Calculated properties

compound; symmetry; theory; result
hexagonal La10Si3Sb3; P-62m; DFT (r2SCAN); "slope of ln(magnetic moment) vs. ln(volume) 2.27; hydrostatic bulk modulus 52.2 GPa"
monoclinic C12H8Br2S; Pc; r²SCAN+SOC; "energy separation of the spin-split valence bands 0.00 meV; spin-orbit-induced spin splitting in the conduction band 2 meV"
Ti2MnSi2; P4/mbm; DFT (r2SCAN); "absorption cross section per unit volume of a small sphere in water from 400 to 700 nm 14 μm²/μm³; absorption cross section per unit volume of a small sphere in water from 700 to 1350 nm 5.1 μm²/μm³"
orthorhombic Mg3Ag2Ga9; Immm; DFT (r2SCAN); "elastic stiffness C44 20.5 GPa; elastic stiffness C55 10.7 GPa; elastic stiffness C66 13.8 GPa"
FeSi-type OsSi; -; DFT (r2SCAN); atomisation energy per atom including spin-orbit effects 6.56 eV per atom
tetragonal CoPdAl2; P4/mmm; DFT (r2SCAN); "saturation magnetization 0.20 T; spin polarization of the density of states at the Fermi level 19 %"
monoclinic Pd4AuAl; C2/m; DFT (r2SCAN); volume 15.1 A^3/atom
tetragonal Ba4CaF10; I4/m; DFT (r2SCAN); "mh* (ab plane) 19 m0; effective mass of holes in the c direction 5.8 m0"